DFT results

SiH2Cl2* scission to SiHCl2* + H* on Si-terminated RhSi (011) (MnP structure type, axis convention b < a < c) precovered by 10.1 F nm⁻² (A = 1.58 nm²) was studied in RPBE//rev-vdW-DF2 (remark: the layer has a lower arrangement that the search missed; the surface itself rearranges; counts from the reactant's rearranged layer; may include a further rebuilding of the surface; any barrier to entering the layer is left out), where its energy of the transition state relative to the gas-phase reactant equals 0.87 eV. Within RPBE//rev-vdW-DF2, the reaction Ru(C6H6)(chd)* → Ru(C6H6)* + chd* on Ru(0001) precovered with 3.8 NH per nm² (1.59 nm² cell, chd: 1,3-cyclohexadiene) (remark: only an estimate, as no saddle converged) is found to have an energy of the transition state relative to the gas-phase reactant of 5.83 eV. Within RPBE//rev-vdW-DF2, the reaction SiI3N(C(CH3)(NCH(CH3)2))(CH(CH3)2)* → iPr-amd* + SiI3* on Co/Si-terminated CoSi2(110) (iPr-amd: N,N'-diisopropylacetamidinate) is found to have an energy of the transition state relative to the gas-phase reactant of 2.34 eV. Within RPBE//rev-vdW-DF2, Si2H6(ads) → 2 SiH3(ads) on TaSi2(10-12) (Si-terminated) with a preadsorbed F coverage of 15.7 nm⁻² (A = 1.53 nm²) (remark: the layer has a lower arrangement that the search missed; the barrier may be too high, as the path starts above the reactants' lowest state; the surface itself rearranges; counts from the reactant's rearranged layer; the top may be too high, as its layer is in a higher form than the reactant's; the search may have missed a lower arrangement of the layer; may include a further rebuilding of the surface; a lower path, on which other bonds change too, may exist) is found to have an energy of the transition state relative to the gas-phase reactant of 2.48 eV. the dissociation of adsorbed Si3H8 into adsorbed SiH3SiH2 and SiH3 on the Ni/Si-terminated NiSi(111) surface bearing 8.6 CO per nm² (A = 1.16 nm²) was studied in r2SCAN+rVV10//rev-vdW-DF2 (remark: the same calculation in rev-vdW-DF2 missed its lab check on clean surfaces' barriers; the barrier may be too high, as the path starts above the reactants' lowest state; the surface itself rearranges; the layer rearranges into a higher form than its reference, and a lower one may exist), where its energy of the transition state relative to the gas-phase reactant equals 3.12 eV and its energy of the transition state less that on the clean surface, both relative to the gas equals 3.37 eV. Si2Cl6* dissociation to SiCl2SiCl3* + Cl* over F-precovered (13.2 nm⁻²), Si-terminated C54-TiSi2(111) (A = 1.36 nm²) was studied in RPBE//rev-vdW-DF2 (remark: the layer has a lower arrangement that the search missed; the surface itself rearranges; counts from the reactant's rearranged layer; the top may be too high, as its layer is in a higher form than the reactant's; the search may have missed a lower arrangement of the layer; may include a further rebuilding of the surface; the layer is metastable; the barrier may be too low, as DFT didn't follow the whole path), where its energy of the transition state relative to the gas-phase reactant equals 1.86 eV. Within RPBE//rev-vdW-DF2, H abstraction from CH3CH2OH* forming CH3CHOH* and H* on Rh(111) functionalized with 1.9 acac per nm² (1.57 nm² cell, acac: acetylacetonate) (remark: any barrier to entering the layer is left out) is found to have an energy of the transition state relative to the gas-phase reactant of 1.18 eV. Within r2SCAN+rVV10//rev-vdW-DF2, N2H4* decomposition to NH2NH* + H* over Mo(110) in the presence of coadsorbed ethylcyclopentadienyl (EtCp) at 2.3 nm⁻² (A = 1.75 nm²) (remark: the same calculation in rev-vdW-DF2 missed its lab check on clean surfaces' barriers; any barrier to entering the layer is left out) is found to have an energy of the transition state relative to the gas-phase reactant of -0.65 eV. the reaction Ir(hfac)(CO)2* → Ir(CO)2* + hfac* on Ir(211) precovered with 7.7 NH per nm² (1.82 nm² cell, hfac: hexafluoroacetylacetonate) was studied in rev-vdW-DF2 (remark: this method missed its lab check on clean surfaces' barriers; the barrier may be far too high, as the path may not begin at the reactant's lowest pose; DFT didn't follow the whole path), where its energy of the transition state relative to the gas-phase reactant equals -0.89 eV. Within rev-vdW-DF2, the reaction AlH2(acac)* → AlH2* + acac* on Al-terminated Ni2Al3(10-11) (acac: acetylacetonate) (remark: this method missed its lab check; the saddle has no imaginary mode on a rigid slab; the barrier may be far too high, as the path may not begin at the reactant's lowest pose) is found to have an energy of the transition state relative to the gas-phase reactant of -2.18 eV. the reaction Ni(iPr-amd)2* → Ni(iPr-amd)* + iPr-amd* on Al/Ni-terminated NiAl(110) precovered with 12.2 Al per nm² (1.64 nm² cell, iPr-amd: N,N'-diisopropylacetamidinate) was studied in rev-vdW-DF2 (remark: this method missed its lab check on clean surfaces' barriers; the saddle has no imaginary mode on a rigid slab; the surface itself rearranges), where its energy of the transition state relative to the gas-phase reactant equals -3.25 eV. H loss from AlH(CH3)2* to give Al(CH3)2* and H* on the Al-terminated (110) facet of Al3Ta already carrying 8.6 Cl adatoms per nm² (A = 1.4 nm²) was studied in rev-vdW-DF2 (remark: this method missed its lab check on clean surfaces' barriers; the layer has a lower arrangement that the search missed; the surface itself rearranges; counts from the reactant's rearranged layer; may include a further rebuilding of the surface; the barrier may be too low, as DFT didn't follow the whole path), where its energy of the transition state relative to the gas-phase reactant equals -1.10 eV.